Computed values

When BaZnO2 (P3121) is calculated with HSEsol, of the electrons alone, at long wavelengths, the birefringence magnitude is 0.009 and the index of refraction is 1.910. When Mg3SeS2 (Cc, monoclinic) (atoms: as cut) is calculated with DD-RSH-CAM, the bandgap calculated with the DD-RSH-CAM functional is 5.08 eV. We ran G0W0@r2SCAN (with r2SCAN's spin-orbit coupling added) on Ag2HgSiSe4 (I-4) and found that its minimum vertical band gap from one-shot GW with spin-orbit coupling is 1.36 eV and its smallest vertical gap minus band gap by single-shot GW including spin-orbit effects is 0.00 eV. We ran r2SCAN+rVV10 on CuAu-ordered InAlAs2 (1 1 0) (P-4m2, tetragonal) and found that its surface energy σ is 1.1 J m-2. When Mg2CdZn2Se5 (Cmc21, orthorhombic) is calculated with r2SCAN+rVV10, the total magnetic moment per atom is 0.0 Bohr magnetons per atom. We ran r2SCAN on ScRuZn2 (1 1 1) (Fm-3m, cubic) and found that its work function Φ is 3.4 eV. We ran r2SCAN+rVV10 on chalcopyrite MgSnAs2 (I-42d, tetragonal) and found that its calculated Kane energy at the minimum direct band gap is 3.87 eV. We ran r2SCAN on Zr3VFe8 (R3m, rhombohedral) and found that its total magnetic moment per atom is 1.1 Bohr magnetons per atom. When cristobalite-like GeSe2 (I-42d, tetragonal) is calculated with r2SCAN+rVV10, the mass density is 4.73 g cm⁻³, the formation energy ΔE_cp relative to the most competing phases is -34 meV/atom and the atomization energy per atom is 3.46 eV per atom. When GeSe2 (layered, α-GeS2 type, P21/c) is measured, the density is 4.39 g/cm³. When GeSe2 (phase not stated) is measured, the cohesive energy is 3.14 eV per atom (heats of formation). We ran r2SCAN+rVV10, at 0 K, by one route on Ca3Ga4O9 (Cmm2, orthorhombic) and found that its P_s is 15.1 μC/cm². We ran r2SCAN on TiCr3Mn2B4 (Amm2, orthorhombic) and found that its mass density is 6.31 g cm⁻³, its formation energy ΔE_cp relative to the most competing phases is 104 meV/atom, its atomization energy per atom is 5.05 eV per atom and its Fermi-level density of states is 0.63 per eV per atom. When Sb2AsS2 (C2/m, monoclinic) is calculated with r2SCAN's bands fitted to HSE06's (with spin-orbit coupling), the HSE06+SOC band gap of the bands used is 0.59 eV. When RbCaSb (P4/nmm, tetragonal) is calculated with r2SCAN, the largest principal value of the r2SCAN BTE lattice thermal conductivity tensor at 300 K is 1.69 W/m·K. We ran isotropic Eliashberg theory in PBEsol on NaZnGe (Imm2, orthorhombic) and found that its T_c (isotropic Migdal–Eliashberg) is 2.8 K. We ran r2SCAN+rVV10 on NbO2 (P21/c, monoclinic) and found that its mass density is 5.94 g cm⁻³, its formation energy ΔE_cp relative to the most competing phases is -40 meV/atom and its atomization energy per atom is 7.00 eV per atom. Measurements on NbO2 (I41/a) find a density of 5.9 g/cm³ (X-ray). Measurements on NbO2 (tetragonal, I41/a) find a cohesive energy of 6.9272 eV per atom (0 K). We ran full matrix elements in PBEsol, on HSE06's bands on chalcopyrite BeGeP2 and found that its mobility of holes computed using the full matrix elements is 420 cm2/V·s.